Calculated properties

Task: estimate the r²SCAN+rVV10 with HSE06 band edges result for Sr_W in 2H-tungsten(IV) sulfide in P6_3/mmc, #194 (remark: not converged with the cell's size; a lower state may be missing).
Answer: (-/0) level relative to the valence band maximum 0.17 eV, (-/0) level's depth below the conduction band minimum 1.41 eV, (2-/-) level relative to the valence band maximum 0.86 eV and (2-/-) level's depth below the conduction band minimum 0.72 eV

Task: estimate the HISS result for Re_Si in β-trisilicon tetranitride in P6_3/m, #176 (M_tot = 1 μ_B at q = -2, M_tot = 0 μ_B at q = -3) (remark: one charge is never the lowest (negative U); this method missed its lab check).
Answer: (3-/2-) level relative to the valence band maximum 4.32 eV and (3-/2-) level's depth below the conduction band minimum 2.31 eV

Q: What does DD-RSH-CAM give for La_Hf in tetragonal hafnium(IV) oxide (remark: less sure for a partly filled d or f shell; this method missed its lab check)?
A: The (2-/-) level relative to the valence band maximum is 6.53 eV and the (2-/-) level's depth below the conduction band minimum is 0.79 eV.

Q: What does r²SCAN give for oxygen interstitial (O_i) in amorphous In-Zn oxide with In:Zn = 1:3 (at a site where it rests at charge 0 as a peroxide ion, with O bonded to Zn at 1.99 Å, In at 2.20 Å, In at 2.52 Å, and O bonded to Zn at 1.95 Å, In at 2.14 Å) (remark: a learned potential made the glass; not checked against measurements, and a related check on crystals missed; one site in one model)?
A: The (2-/0) level relative to the valence band maximum is 0.72 eV.